Formula & Case & Method & Remark & Result \\
\hline
amorphous multicomponent oxide with In, Ga and Zn cations in a mole ratio of 1:4:1 & Ga atom (neighbours O at 1.83, 1.85, 1.86 and 1.86 Å; nearest metal Zn at 2.77 Å; 2.6 Å from the defect) at interstitial H (charge 0; as H on metal; nearest metals Zn at 1.7 Å, Ga at 2.1 Å, Ga at 2.6 Å, Ga at 2.7 Å and Ga at 3.1 Å) & LAK on r²SCAN geometries & a learned potential made the glass; the isotropic part lacks core polarization; this form is never the stable one in HSE06 & ⁶⁹Ga isotropic HFC constant -26.6 MHz; smallest-magnitude principal value of the ⁶⁹Ga hyperfine tensor -25.7 MHz; principal ⁶⁹Ga HFCC (middle in magnitude) -26.1 MHz; largest-magnitude ⁶⁹Ga A-tensor principal component -27.9 MHz \\
gas-phase dissociative ionization e⁻ + PH2(NMe2) → PH(NMe2) + H⁺ + 2 e⁻ & - & CCSD(T)//ωB97X-D3(BJ) & not checked against measurements & E_th (thermochemical, 0 K) 16.74 eV \\
a-SiO2 with a surface OH coverage of 4.1 per nm² & full inhibitor layer of (tert-butyl)(dimethylamino)dimethylsilane (bound by SiMe2(tBu)(NMe2) + H* → SiC6H15* + C2H7N), 1.45 nm² cell, 2.1 molecules per nm² & r²SCAN+rVV10 & one patch of a glass that a learned potential made; the slab has a lower form & mean d_Si-O at the adsorbate-surface interface 1.68 angstrom; mean fragment charge (Bader) for the largest adsorbed piece of a molecule 0.87 e; shift in the slab cell's dipole moment on inhibitor coverage, relative to the uninhibited surface (positive end towards vacuum counted as positive) 0.33 e Å \\
amorphous InGaZnO4 & In atom (bonded to 6 O; 3.99 Å from the defect) at an O vacancy holding two H (charge 0; as two H on metals; the missing O was bonded to 3 In and 1 Zn; nearest metals In at 2.1 Å, In at 2.3 Å, Zn at 2.3 Å, In at 2.4 Å and Zn at 2.9 Å) & DFT (r2SCAN) & such values missed their lab check, which had only other elements; a learned potential made the glass; includes a lasting rearrangement of the glass & ¹¹⁵In quadrupolar coupling constant C_Q -194 MHz; quadrupole asymmetry parameter η 0.73 \\
4H-SiC & substitutional S impurity at the Si site (SSi), 4H polytype, charge -2, on the Si site with 4 C at 1.88 to 1.89 Å & DFT (r2SCAN) & - & net Bader charge of one carbon atom located 3.1 Å from the centre of the defect -2.75 e; mean Bader charge on 2 C atoms at 3.2 Å from the defect centre -2.74 e; net Bader charge of one silicon atom located 3.2 Å from the centre of the defect 2.75 e; net Bader charge of one silicon atom located 3.3 Å from the centre of the defect 2.74 e; mean Bader charge on 2 Si atoms at 3.5 Å from the defect centre 2.75 e; net Bader charge of one silicon atom located 3.6 Å from the centre of the defect 2.74 e \\
clean Cu2O(111) & surface Cu atom (bonded to O, and to Cl of the adsorbate; 0.6 Å below the adsorbate-free surface's top heavy atom) beside reacted HCl (split into Cl (on Cu) and H (on O)), coverage 0.81 per nm² & HSE06 ΔSCF on r²SCAN+rVV10 geometries & its lab check passed, but had no case like this; another termination may be more stable; the surface is metastable, as it has a lower form; includes a rearrangement of the slab; its calibration, in a metal, may not carry over; other products may be lower; less sure for a transition metal in a compound & binding energy E_b of the copper 2p3/2 level with respect to the vacuum level of the surface without adsorbates (calibrated to one measured line) 937.66 eV \\
CCHCCH2O adsorbed on the Ru (10-11) facet & - & RPBE//rev-vdW-DF2 & the same calculation in rev-vdW-DF2 missed its lab check & formation energy referenced to gas-phase CH4, H2O and H2 5.18 eV \\
pair of neutral Br and Hf atoms in vacuum & lowest electronic state found, the interaction energy over the bare nuclei's repulsion & scalar-relativistic r²SCAN & not checked against measurements & screening function at an interatomic distance of 0.8 Å 0.0113; screening function at an interatomic distance of 0.9 Å 0.00788; screening function at an interatomic distance of 1 Å 0.00556 \\